Q: What does HISS give for a Sn-on-Hf substitution (SnHf) in monoclinic HfO2 [No. 14] (overall spin moment 0 μB when the defect charge is 0, 1 μB when it is -1) (remark: one charge is never the lowest (negative U); such values missed their lab check)?
A: The vertical optical ionization energy, electron to the conduction band, initial charge state -1 is 2.57 eV.

Q: What does r2SCAN meta-GGA give for an O-on-N substitution (ON) in beta-Si3N4 (N site, CN = 3 (Si), d_avg = 1.73 Å, M = 0 μB (q = +1), 1 μB (q = 0)) (remark: one charge is never the lowest (negative U); such energies were too low in their lab check)?
A: The vertical optical ionization energy, electron to the conduction band, initial charge state 0 is 4.21 eV and the classical (Franck-Condon) emission energy for radiative hole capture at charge 0 is 0.78 eV.